W12Po2Se11S11 (P31m) was studied in r2SCAN+D4, where its computed band-gap energy equals 0.25 eV.

Within r2SCAN, Re3TaSc2 (R-3m, no. 166) is found to have a computed band-gap energy of 0.00 eV.

Within HSE06, AlIrNbLi (F-43m, no. 216) is found to have a computed band-gap energy of 0.63 eV.

Zr5Ca2O12 (P-1, no. 2) was studied in r2SCAN, where its computed band-gap energy equals 4.44 eV.

Within r2SCAN+rVV10, (H3O)CdCl2F (P-3m1) is found to have a computed band-gap energy of 4.21 eV.

Within HSE06, Si2C2O3F6 (P321, no. 150) is found to have a computed band-gap energy of 8.06 eV.

Within HSE06, FeGe16Si6O48P (P1, no. 1) is found to have a computed band-gap energy of 4.86 eV.

Within r2SCAN+U, NiSc2O4 (P4122) is found to have a computed band-gap energy of 4.07 eV.

Within HSE06, CrO2 (Pbca, no. 61) is found to have a computed band-gap energy of 0.39 eV.

Within HSE06, Ba3PdO4 (Pmmm) is found to have a computed band-gap energy of 1.70 eV.

Zn3BePoTe3 (R3m) was studied in r2SCAN+rVV10, where its computed band-gap energy equals 1.39 eV.

Within HSE06, SnCa3Te5 (I-4m2, no. 119) is found to have a computed band-gap energy of 0.35 eV.

Zr2HfO6 (P21/c, no. 14) was studied in HSE06, where its computed band-gap energy equals 5.28 eV.

HfGe2MoTe3O2F16 (C2, no. 5) was studied in HSE06, where its computed band-gap energy equals 2.76 eV.

Y2BaSiO3N2 (Fmmm, no. 69) was studied in PBE0, where its computed band-gap energy equals 3.76 eV.

Within HSE06, Al2Ca3F12 (Ia-3d, no. 230) is found to have a computed band-gap energy of 10.09 eV.